DFT results

Compound, Space group, System, Functional, Remark, Result
SnSi2O6, C2, "+1.6% biaxial strain in the (001) plane, other dimensions held", PBEsol, doubtful, harmonic average of the effective mass of holes over crystal directions 3.106 m_0
rhombohedral TiSiC2, No. 160, "+1.6% uniaxial deformation along [0001], cell otherwise fixed", PBEsol, -, min. optical phonon freq. at Γ (imag. as negative) 163.8 cm⁻¹